Calculated properties

Formula, Symmetry, Case, Theory, Remark, Result
SnGe5SeTe5, Pm, "Ga substituting for Sn, 1 in 4", DFT (LDA), doubtful: it includes the strain energy of another functional's geometry, substitution energy 0.02 eV
Ca2Ni12P7, "P-6, No. 174", -, rVV10, -, density of states within about 0.4 eV of the Fermi level 0.556 states/eV per atom
RhBi2, P-1, -, DFT-HSE06, -, density of states within about 0.4 eV of the Fermi level 0.211 states/eV per atom
MgRhSb, "F-43m, No. 216", -, AM05, -, density of states within about 0.4 eV of the Fermi level 0.591 states/eV per atom